{"formula": "*IrO(CH2CHCHCH2) → *Ir(CH2CHCHCH2) + *O over Ir(211)", "xc": "RPBE//rev-vdW-DF2", "remark": "the barrier may be far too high, as the path may not begin at the reactant's lowest pose", "activation energy from the adsorbed reactant [eV]": 0.73}
{"formula": "the reaction CH3N* → CH2N* + H* on Ni(111)", "xc": "r2SCAN+rVV10//rev-vdW-DF2", "remark": "the same calculation in rev-vdW-DF2 missed its lab check", "activation energy from the adsorbed reactant [eV]": 0.75}
{"formula": "*PH3 → *PH2 + *H over Ru(0001)", "xc": "optB88-vdW//rev-vdW-DF2", "remark": "the same calculation in rev-vdW-DF2 missed its lab check; the saddle is mainly another motion than the bond's breaking", "activation energy from the adsorbed reactant [eV]": 0.08, "ETS relative to the gas-phase reactant [eV]": -1.53}
{"formula": "the reaction CH3NH2* → CH2NH2* + H* on Si-terminated NiSi2(111)", "xc": "optB88-vdW//rev-vdW-DF2", "remark": "the same calculation in rev-vdW-DF2 missed its lab check", "activation energy from the adsorbed reactant [eV]": 1.99, "ETS relative to the gas-phase reactant [eV]": 0.92}
{"formula": "Ta(NH3)Br4* decomposition to TaBr4* and NH3* over the N-terminated (10-11) facet of epsilon-TaN", "xc": "rev-vdW-DF2", "remark": "this method missed its lab check", "activation energy from the adsorbed reactant [eV]": 1.24}
{"formula": "dissociation of adsorbed SiI3 to adsorbed SiI2 and I on Sc/Si-terminated ScSi(010) (unit cell with c < a < b)", "xc": "RPBE//rev-vdW-DF2", "remark": "the program warned about an electronic state; the saddle is mainly another motion than the bond's breaking; a reactant or product has no intact minimum; further bonds break past the saddle", "activation energy from the adsorbed reactant [eV]": 0.29}
{"formula": "AlH(CH3)I* → AlH(CH3)* + I* on the Al-terminated Al3Ti(110) surface", "xc": "RPBE//rev-vdW-DF2", "activation energy from the adsorbed reactant [eV]": 0.07, "ETS relative to the gas-phase reactant [eV]": -1.15}
{"formula": "reaction star-C4* → CCC* + C* on Co/Si-terminated CoSi(100)", "case": "star-C4: three bare carbon atoms around a fourth", "xc": "optB88-vdW//rev-vdW-DF2", "remark": "the same calculation in rev-vdW-DF2 missed its lab check", "activation energy from the adsorbed reactant [eV]": 1.44}
{"formula": "the reaction Ru(PF3)3* → Ru(PF3)2* + PF3* on Al-terminated RuAl(100)", "xc": "rev-vdW-DF2", "remark": "this method missed its lab check; the barrier may be too low, as DFT didn't follow the whole path", "activation energy from the adsorbed reactant [eV]": 1.24}
{"formula": "Ti(NH)Br3* dissociation to TiNBr3* + H* on the TiN(100) surface exposing both N and Ti", "xc": "r2SCAN+rVV10//rev-vdW-DF2", "remark": "the same calculation in rev-vdW-DF2 missed its lab check", "activation energy from the adsorbed reactant [eV]": 1.58}
{"formula": "*CCHCHCHCHO → *CCHCHCHCO + *H over Rh(211)", "xc": "rev-vdW-DF2", "remark": "this method missed its lab check", "activation energy from the adsorbed reactant [eV]": 0.57}
{"formula": "*CH3CCCCH2 → *CH3CCCCH + *H over Mo(110)", "xc": "optB88-vdW//rev-vdW-DF2", "remark": "the same calculation in rev-vdW-DF2 missed its lab check", "activation energy from the adsorbed reactant [eV]": 0.53}